DFT results

DFT (r2SCAN) gives near-interface N vacancy in SiO2/GaN(1-100) (1.7 Å from interface 1 on the GaN side, site with 4 Ga neighbors) (remark: one site in one model; the defect moves or rebonds away from this site; includes a wider rearrangement of the stack; its rebonding leaves an atom further out short of a bond; the same calculation in HSE06 missed its lab check) an effective correlation energy U (charge +2) of 0.40 eV.
TASK predicts that interstitial H near the interface of GeO2 on Ge(110) (0.9 Å into the amorphous GeO2 from interface 2, bonded to 1 O at charge +1, bonded to 1 O at charge -1) (remark: one site in one model; includes a wider rearrangement of the stack; the H stays a proton, with its electrons on the stack's own atoms; the same calculation in HSE06 missed its lab check) has an effective correlation energy U (charge 0) of -0.52 eV.
hybrid DFT (HSE06) predicts that an O vacancy near the SiO2/Si0.75Ge0.25(110) interface, Si0.75Ge0.25 coherently strained to Si (at a depth of 2.4 Å in amorphous SiO2 from interface 1, 2-fold coordinated by Si) (remark: one site in one model; not converged with the cell's size; this method missed its lab check) has an effective correlation energy U (charge +1) of -2.76 eV.
hybrid DFT (HSE06) gives O-site N near the a-HfO2/a-InGa3Zn2O8 interface (0.6 Å from interface 1 in a-InGa3Zn2O8, coordinated by 1 Ga, 1 Hf and 1 Zn) (remark: one site in one model; includes a wider rearrangement of the stack; not converged with the cell's size; this method missed its lab check) an effective correlation energy U (charge +3) of 0.44 eV, an effective correlation energy U (charge +2) of 0.28 eV, an effective correlation energy U (charge +1) of 0.35 eV and an effective correlation energy U (charge 0) of -0.68 eV.
HISS predicts that interstitial H near the interface of SiO2 on Si0.5Ge0.5(001) strained to Si (1.1 Å into the amorphous SiO2 from interface 2, bonded to 1 O at charge +1, bonded to 1 Si at charge -1) (remark: one site in one model; its rebonding leaves an atom further out short of a bond; the same calculation in HSE06 missed its lab check) has an effective correlation energy U (charge 0) of 0.21 eV.
hybrid DFT (HSE06) gives O on C's site near the interface of SiO2 on the polar faces of 4H-SiC (0.1 Å into the amorphous SiO2 from interface 2, the C face, (000-1), of 4H-SiC against SiO2, at a site bonded to 4 Si) (remark: one site in one model; this method missed its lab check) an effective correlation energy U (charge +1) of 0.12 eV.
HISS gives an O vacancy near the interface of orthorhombic Hf0.5Zr0.5O2(100) on amorphous Al2O3 (5.1 Å into the amorphous Al2O3 from interface 2, at a site bonded to 3 Al) (remark: one site in one model; a lower structure may be missing; the same calculation in HSE06 missed its lab check) an effective correlation energy U (charge +1) of -0.15 eV.
DFT (r2SCAN) gives a missing As atom near the Al2O3/GaAs(001) interface, As-terminated on the GaAs side (interface 1, upper (001) surface of GaAs, As-terminated, adjoining Al2O3: site 0.7 Å within GaAs, bonded to 2 Al + 2 Ga) (remark: one site in one model; includes a wider rearrangement of the stack; the defect moves or rebonds away from this site; the same calculation in HSE06 missed its lab check) an effective correlation energy U (charge 0) of 0.38 eV.
HISS predicts that H interstitial near the SiO2–Ge(001) interface (host a-SiO2, depth from interface 2: 1.0 Å, bonded neighbors: 1 O at q = +1, 1 O at q = -1) (remark: one site in one model; includes a wider rearrangement of the stack; the H stays a proton, with its electrons on the stack's own atoms; the same calculation in HSE06 missed its lab check) has an effective correlation energy U (charge 0) of 0.25 eV.
HISS gives interstitial C near the a-Al2O3/a-InGaZn4O7 interface (3.5 Å into the amorphous InGaZn4O7 from interface 2, bonded to 3 O at charge +4, bonded to 1 In + 2 O at charge +2) (remark: one site in one model; includes a wider rearrangement of the stack; not converged with the cell's size; the same calculation in HSE06 missed its lab check) an effective correlation energy U (charge +3) of -2.63 eV.
HISS gives interstitial Si near the interface of HfO2/SiO2 on Si(001) (2.6 Å into the amorphous SiO2 from interface 1, the upper (001) face of Si against SiO2, bonded to 2 O at charge +2, bonded to 1 O + 2 Si at charge -2) (remark: one site in one model; includes a wider rearrangement of the stack; the defect moves or rebonds away from this site; not converged with the cell's size; the same calculation in HSE06 missed its lab check) an effective correlation energy U (charge -1) of 0.51 eV.
hybrid DFT (HSE06) gives gallium on the silicon site near the interface of SiO2 on polar-face Al0.25Ga0.75N (SiO2/Al0.25Ga0.75N interface #2 (N-polar, (000-1)), 5.8 Å on the amorphous SiO2 side, bonded to 4 O) (remark: one site in one model; includes a wider rearrangement of the stack; involves a charge at which the stack's own anions bond to each other; this method missed its lab check) an effective correlation energy U (charge 0) of -0.20 eV.